Task: estimate the r2SCAN+rVV10 result for CuAu-ordered GaSb₀.₅As₀.₅.
Answer: per-atom electron population of the occupied Ga(4s) states 1.1, DOS-weighted average of E − E_VBM over occupied Ga 4s states -7.10 eV, per-atom electron population of the occupied Ga(4p) states 1.9, per-atom electron population of the occupied Sb(5s) states 1.4, DOS-weighted average of E − E_VBM over occupied Sb 5s states -9.61 eV and per-atom electron population of the occupied Sb(5p) states 3.4